Simulation summary

crystal	symmetry	theory	remark	hole effective mass m_h* harmonically averaged over directions [m₀]
SrGeF6	Fm-3m	r2SCAN+rVV10	doubtful	6.470